Simulation summary

gaseous GaH2(SMe2), name: (dimethyl sulfide)dihydridogallium by ωB97M-V//ωB97X-D3(BJ) (remark: not checked against measurements) → AEA (anion consists of loosely bound fragments) 0.87 eV
gaseous CH3CH2CH2CH2CH2CHNH2 by ωB97M-V//ωB97X-D3(BJ) (remark: not checked against measurements; the ion is at best metastable) → EA (adiabatic) -0.29 eV
gaseous Ta(NtBu)Br2, name: dibromo(tert-butylimido)tantalum by ωB97M-V//ωB97X-D3(BJ) (remark: not checked against measurements; a ground state's spin is unsure; spin-contaminated) → EA (adiabatic) 1.56 eV, VDE of the anion 1.62 eV
gaseous Hf(NMe2)3, name: tris(dimethylamido)hafnium by r²SCAN-D4//ωB97X-D3(BJ) (remark: not checked against measurements; more diffuse functions might bind the anion more) → EA (adiabatic) 0.08 eV, VDE of the anion 0.11 eV
gaseous SiH2(iPr-amd), name: (N,N'-diisopropylacetamidinato)dihydridosilicon by ωB97M-V//ωB97X-D3(BJ) (remark: not checked against measurements) → AEA (anion rearranges) 1.38 eV
gaseous Fe(C4H6)(CO), name: (butadiene)(carbonyl)iron by PBE0-D3(BJ)//ωB97X-D3(BJ) (remark: not checked against measurements; the double hybrid and the other functionals disagree) → EA (adiabatic) 0.89 eV
gaseous Zn(StBu), name: (tert-butanethiolato)zinc by ωB97M-V//ωB97X-D3(BJ) (remark: not checked against measurements) → EA (adiabatic) 1.69 eV
gaseous MoCl4I, name: tetrachloroiodomolybdenum by CCSD(T)//ωB97X-D3(BJ) (remark: not checked against measurements) → EA (adiabatic) 4.16 eV
gaseous SiFClBr2, name: dibromochlorofluorosilane by r²SCAN-D4//ωB97X-D3(BJ) (remark: not checked against measurements) → EA (adiabatic) 1.17 eV, VDE of the anion 2.90 eV
gaseous ZrCpMe2, name: (cyclopentadienyl)dimethylzirconium by PBE0-D3(BJ)//ωB97X-D3(BJ) (remark: not checked against measurements; a ground state's spin is unsure) → EA (adiabatic) 0.23 eV, VDE of the anion 0.31 eV
gaseous AgCl(PMe3), name: chloro(trimethylphosphine)silver by ωB97M-V//ωB97X-D3(BJ) (remark: not checked against measurements; the ion is at best metastable; a dipole-bound anion wouldn't show in this basis) → EA (adiabatic) -0.11 eV
gaseous CF3CHFCHF2, name: 1,1,1,2,3,3-hexafluoropropane by PBE0-D3(BJ)//ωB97X-D3(BJ) (remark: not checked against measurements) → adiabatic electron affinity with substantial bond lengthening in the anion 0.10 eV, vertical detachment energy (VDE) of the highly stretched anion 3.29 eV
gaseous Zn(NSi2H6), name: (disilylamido)zinc by ωB97M-V//ωB97X-D3(BJ) (remark: not checked against measurements) → EA (adiabatic) 2.12 eV
gaseous CF3CF2CFCF by ωB97M-V//ωB97X-D3(BJ) (remark: not checked against measurements) → EA (adiabatic) 3.02 eV
gaseous NHMe, name: methylaminyl radical by B2GP-PLYP-D3(BJ)//ωB97X-D3(BJ) → EA (adiabatic) 0.36 eV
gaseous AcOtBu, name: tert-butyl acetate by B2GP-PLYP-D3(BJ)//ωB97X-D3(BJ) (remark: not checked against measurements; the ion is at best metastable) → AEA (anion consists of loosely bound fragments) -0.15 eV, VDE (fragmented anion, loosely held together) 3.01 eV
gaseous SiEtF, name: ethylfluorosilicon by B2GP-PLYP-D3(BJ)//ωB97X-D3(BJ) → EA (adiabatic) 0.42 eV
gaseous PH2(OSiMe3), name: (trimethylsiloxy)phosphine by B2GP-PLYP-D3(BJ)//ωB97X-D3(BJ) (remark: not checked against measurements; the ion is at best metastable) → EA (adiabatic) -0.54 eV, VDE of the anion 1.95 eV
gaseous BF2I, name: difluoroiodoborane by B2GP-PLYP-D3(BJ)//ωB97X-D3(BJ) (remark: not checked against measurements) → EA (adiabatic) 0.29 eV, VDE of the anion 1.92 eV
gaseous Rh(CO)(NO), name: carbonyl(nitrosyl)rhodium by B2GP-PLYP-D3(BJ)//ωB97X-D3(BJ) (remark: not checked against measurements; the double hybrid and the other functionals disagree) → EA (adiabatic) 0.42 eV
gaseous tBu, name: tert-butyl radical by CCSD(T)//ωB97X-D3(BJ) (remark: the ion is at best metastable) → EA (adiabatic) -0.01 eV
gaseous Mo(NMe2)4, name: tetrakis(dimethylamido)molybdenum by B2GP-PLYP-D3(BJ)//ωB97X-D3(BJ) (remark: not checked against measurements; the ion is at best metastable) → EA (adiabatic) -0.41 eV, VDE of the anion 0.25 eV
gaseous AlMe2(OH), name: hydroxodimethylaluminium by r²SCAN-D4//ωB97X-D3(BJ) (remark: not checked against measurements; the ion is at best metastable) → EA (adiabatic) 0.01 eV, VDE of the anion 0.70 eV
gaseous ZnMe(tBu), name: (tert-butyl)(methyl)zinc by PBE0-D3(BJ)//ωB97X-D3(BJ) (remark: not checked against measurements; more diffuse functions might bind the anion more; the ion is at best metastable) → EA (adiabatic) -0.31 eV, VDE of the anion 0.26 eV
gaseous Si(NiPr2), name: (diisopropylamido)silicon by r²SCAN-D4//ωB97X-D3(BJ) (remark: not checked against measurements; a ground state's spin is unsure; more diffuse functions might bind the anion more) → EA (adiabatic) 0.29 eV, VDE of the anion 0.35 eV
gaseous Al(NCO), name: (isocyanato)aluminium by CCSD(T)//ωB97X-D3(BJ) (remark: not checked against measurements; more diffuse functions might bind the anion more) → EA (adiabatic) 0.26 eV, VDE of the anion 0.34 eV
gaseous BCl3(NH3), name: amminetrichloroboron by r²SCAN-D4//ωB97X-D3(BJ) (remark: not checked against measurements; the ion is at best metastable; a dipole-bound anion wouldn't show in this basis) → AEA (anion consists of loosely bound fragments) -0.03 eV
gaseous W(CO)3(SMe2), name: tricarbonyl(dimethyl sulfide)tungsten by ωB97M-V//ωB97X-D3(BJ) (remark: not checked against measurements) → EA (adiabatic) 1.20 eV
gaseous GeH3(OH), name: hydroxygermane by B2GP-PLYP-D3(BJ)//ωB97X-D3(BJ) (remark: not checked against measurements; the ion is at best metastable) → EA (adiabatic) -0.78 eV, VDE of the anion 0.65 eV
gaseous GeF3(PH3), name: trifluoro(phosphine)germanium by ωB97M-V//ωB97X-D3(BJ) (remark: not checked against measurements) → AEA (anion consists of loosely bound fragments) 3.82 eV
gaseous SnCl(NHMe2), name: chloro(dimethylamine)tin by ωB97M-V//ωB97X-D3(BJ) (remark: not checked against measurements) → AEA (anion consists of loosely bound fragments) 0.72 eV
gaseous acac, name: the neutral radical of the acetylacetonato ligand by CCSD(T)//ωB97X-D3(BJ) → EA (adiabatic) 2.75 eV